crystal	symmetry	system	functional	result
α-Al2O3	R-3c	H on O's site	DD-RSH-CAM	shortest H–Al bond length, q = +1 1.92 angstrom; H off-site displacement, q = +1 0.13 angstrom; shortest H–Al bond length, q = 0 1.64 angstrom; H off-site displacement, q = 0 0.42 angstrom; shortest H–Al bond length, q = -1 1.61 angstrom; H off-site displacement, q = -1 1.79 angstrom
ordered Sc0.125Al0.875N	Cm, No. 8	H_N, ordered alloy, site 4b, coordination 3 Al + 1 Sc, mean host bond length 1.91 Å	DD-RSH-CAM	shortest H–Al bond length, q = -1 1.73 angstrom; H off-site displacement, q = -1 1.31 angstrom; shortest H–Al bond length, q = -2 1.76 angstrom; H off-site displacement, q = -2 1.30 angstrom
zinc-blende aluminum arsenide	F-43m, No. 216	H_As	HSE06 hybrid DFT	shortest H–Al bond length, q = -2 1.62 angstrom; H off-site displacement, q = -2 1.09 angstrom
wurtzite aluminum nitride	-	H_N	DD-RSH-CAM	shortest H–Al bond length, q = +2 2.05 angstrom; H off-site displacement, q = +2 0.14 angstrom; shortest H–Al bond length, q = 0 1.64 angstrom; H off-site displacement, q = 0 1.75 angstrom; shortest H–Al bond length, q = -1 1.70 angstrom; H off-site displacement, q = -1 1.37 angstrom
Al7BN8	Cm, No. 8	H_N, ordered alloy, lattice site 2a, coordination shell B ×1, Al ×3 at avg. 1.83 Å	DD-RSH-CAM	shortest H–Al bond length, q = +2 1.93 angstrom; H off-site displacement, q = +2 0.50 angstrom; shortest H–B bond length, q = 0 1.20 angstrom; H off-site displacement, q = 0 0.74 angstrom; shortest H–B bond length, q = -1 1.21 angstrom; H off-site displacement, q = -1 0.75 angstrom